Calculated properties

formula & space group & case & theory & remark & E_surf [J/m2] \\
\hline
(11-20) Al4Ge2RhY surface & No. 166 & 10.2 Å film & PET-OMAD-S (machine-learned potential) & - & 1.3 \\
LaPdGaAl2 & Imm2 & (010) surface, 8.7 Å film & optB88-vdW & doubtful: it includes the strain energy of another functional's geometry & 1.2 \\
(010) AsGeSbSr2 surface & No. 2 & 14.0 Å film & GGA-PBEsol & - & 0.3 \\
(110) BiSTe surface & No. 12 & 4.1 Å film & GGA-PBEsol & - & 0.3 \\
(110) Co4Pd3 surface & No. 71 & 10.5 Å film & MEAM (force field) & - & 1.7 \\
(010) HfNb11 surface & No. 65 & 13.9 Å film & PET-MAD-S 1.6 (machine-learned potential) & - & 2.2 \\
V4AlSe8 & F-43m & (001) surface, 10.1 Å film & GGA-PBEsol & - & 0.4 \\
CsIF6 & R-3 & (11-20) surface, 8.1 Å film & AM05 & doubtful: it includes the strain energy of another functional's geometry & 0.1 \\
NbNiAs & Pnma & (100) surface, 6.2 Å film & HSE & doubtful: it includes the strain energy of another functional's geometry & 2.5 \\
(010) ordered AgCl0.5Br0.5 surface & No. 42 & 11.8 Å film & LAK & doubtful: it includes the strain energy of another functional's geometry & 0.1 \\
Au3Sn2Bi2 & C2/m & (110) surface, 12.1 Å film & HSE & doubtful: it includes the strain energy of another functional's geometry & 0.6 \\
(110) CuGa2Ru surface & No. 123 & 4.4 Å film & r²SCAN & - & 1.3 \\
(100) AuGaMg6 surface & No. 139 & 7.4 Å film & r2SCAN+D3(BJ) & - & 0.8 \\
(100) InZr2 surface & No. 12 & 11.5 Å film & HSE & doubtful: it includes the strain energy of another functional's geometry & 1.4 \\
TlCdSbBr6 & P312 & (11-20) surface, 14.3 Å film & HSE & - & 0.1 \\
(010) AlBa2 surface & No. 12 & 6.8 Å film & PET-MAD-S 1.6 (machine-learned potential) & - & 0.4 \\
In2Ga2BAs5 & I-4m2 & (100) surface, 7.9 Å film & LDA & doubtful: it includes the strain energy of another functional's geometry & 0.7 \\
(100) AlO6Ta2 surface & No. 136 & 9.3 Å film & LDA & doubtful: it includes the strain energy of another functional's geometry & 1.4 \\
(10-11) D019 SnTi3 surface & - & 6.9 Å film & r²SCAN & - & 2.0 \\
(001) Pt2Th surface & No. 139 & 14.3 Å film & PET-MAD-S 1.6 (machine-learned potential) & - & 1.2 \\
(100) sodium copper trifluoride surface & No. 62 & 5.6 Å film & LDA & doubtful: it includes the strain energy of another functional's geometry & 0.4 \\
(11-20) AuBa2IO2 surface & No. 166 & 10.8 Å film & BEEF-vdW & - & 0.4 \\
(001) GaInTe3 surface & No. 14 & 22.1 Å film & r²SCAN & - & 0.3 \\
Sc2ZrNiAu2Al3 & Amm2 & (010) surface, 18.7 Å film & r²SCAN & - & 1.7 \\